1. NaHS in R3m, (11-20) surface, 15.5 Å film: DFT-HSE06 computed Eg^dir 4.221 eV